Calculated properties

β-Si3N4(0001) with 6.0 NH2 and 6.0 NH per nm², reaction N-SiH2(NHtBu)* + H → N-SiH(NHtBu)* + H2 (hydrogen abstraction by a radical; following N-H* + SiH2(NHtBu)2 → N-SiH2(NHtBu)* + tBuNH2; the grafted Si is bonded to one NH of the surface), 1.50 nm² cell by r2SCAN+rVV10 (remark: not checked against measurements; no other adsorption site was searched) -> energy of adsorption of the unreacted species (exothermic taken as negative) -0.16 eV
a-SiO2 surface, F surface density 4.1 nm⁻², etch step (*O)3SiF + Cl(g) → (*O)2SiClF + *O• (Cl• breaking the Si-O back bond, from the Si side), Si site, starting bonds (Å): F 1.56, O 1.61, O 1.62, O 1.63, cell 1.45 nm² by rev-vdW-DF2//r2SCAN+rVV10 (remark: not checked against measurements; one patch of a glass that a learned potential made; one site of one small amorphous model; the surface is metastable, as it has a lower form; without the halogen atom's spin-orbit coupling) -> adsorption energy of the unreacted molecule (negative = exothermic) -0.37 eV, energy of the product relative to the separated reactants 0.40 eV, reaction energy relative to the separated reactants, at the most favorable site found 0.17 eV
2×1-reconstructed Ge(001), otherwise Cl-terminated, reaction SnH4(g) → SnH3* + H* (dissociative adsorption) at the two atoms of one dimer (bare Ge and bare Ge), surface supercell of 2.56 nm² by r2SCAN+rVV10 (remark: not checked against measurements) -> precursor-state adsorption energy before reaction (negative = bound) -0.92 eV, E(product) − E(separated reactants) -2.15 eV